| formula | symmetry | system | theory | remark | result |
|---|---|---|---|---|---|
| Zr6N5 | C2/m | (110) surface, 4.6 Å film | r2SCAN+SOC | doubtful: it includes the strain energy of another functional's geometry | surface formation energy 2.26 J/m2 |
| La2Pt4SnSi3 | P-4m2 | - | OFR2 | - | near-Fermi-level density of states (DOS, window half-width ≈ 0.4 eV) 0.508 states/eV per atom |
| MgLaRh4 | F-43m | - | HSEsol | - | near-Fermi-level density of states (DOS, window half-width ≈ 0.4 eV) 0.667 states/eV per atom |
| HfWSi | Pnma | niobium incorporated on the hafnium sublattice, 1 out of 8 | DFT-LDA | doubtful: it includes the strain energy of another functional's geometry | energy of substitution 0.74 eV |
| NiCuAl4 | P-3m1 | neutral aluminum vacancy (12-fold site), pure-element reservoirs, 24-atom supercell | PET-OMat-S (machine-learned potential) | - | formation energy 1.29 eV |
| Ba4Sr3Ca2 | C2/m | (110) surface plane, d_slab = 12.5 Å | r2SCAN+SOC | - | electron work function 2.47 eV |
| L12 Fe3Ga | - | tin incorporated on the gallium sublattice, 1 out of 8 | DFT (PBEsol) | - | near-Fermi-level density of states (DOS, window half-width ≈ 0.4 eV) 0.646 states/eV per atom; spin polarisation in the vicinity of the Fermi level -23.26 %; net spin magnetisation per cell 55.01 μB; largest single-site spin moment (m_max) 2.364 μB |
| GdCuO2 | R-3m | (11-20) surface plane, d_slab = 3.6 Å | HSE06 hybrid DFT | - | computed bandgap energy 3.53 eV |